## Mn5CP2 (C2/m)
r2SCAN+rVV10 results
volume: 11.1 Å3/atom

## NiPd2Zn (#139)
r²SCAN results
volume: 13.4 Å3/atom

## MoGe4P4 (P-1)
r2SCAN+rVV10 results
volume: 18.9 Å3/atom

## ZnFe2S4 (#7)
HSE results
volume: 21.6 Å3/atom

## Mg3Mo2O6 (#12)
r2SCAN+U results
volume: 10.7 Å3/atom

## YFe2GeSi (I4mm)
r²SCAN results
volume: 16.1 Å3/atom

## Zr2(CN2)N2 (#194)
r²SCAN results
volume: 12.6 Å3/atom

## Ni2NbSi (Cm)
r²SCAN results
volume: 12.6 Å3/atom

## ThGaSi (#191)
r²SCAN results
volume: 21.4 Å3/atom

## PdGa2O3 (#143)
r²SCAN results
volume: 10.8 Å3/atom

## CaHg2O3 (#2)
r²SCAN results
volume: 17.0 Å3/atom

## AuIn2Sn (#164)
GGA-PBEsol results
volume: 24.6 Å3/atom

## Cr2Cu5Ga3 (#123)
r²SCAN results
volume: 13.1 Å3/atom

## CaHf2O5 (#14)
r²SCAN results
volume: 11.1 Å3/atom

## CoWO3(BO3) (#1)
r2SCAN+U results
volume: 10.1 Å3/atom

## GaRuNbO6 (P42nm)
r²SCAN results
volume: 10.8 Å3/atom

## Rh2ZrS5 (#2)
r2SCAN+rVV10 results
volume: 18.9 Å3/atom

## Mg5P2Te2 (#164)
r2SCAN+rVV10 results
volume: 25.6 Å3/atom

## CaCdSe2 (#31)
r²SCAN results
volume: 27.6 Å3/atom

## NiIn2GaO6 (P-6m2)
r²SCAN results
volume: 11.3 Å3/atom

## PdTiO2 (#6)
r2SCAN+U results
volume: 12.3 Å3/atom

## Li7O3 (#129)
r²SCAN results
volume: 9.2 Å3/atom

## La2CoTiS5 (#36)
r2SCAN+rVV10 results
volume: 20.2 Å3/atom

## AgAu2BiO (#1)
r2SCAN+rVV10 results
volume: 18.6 Å3/atom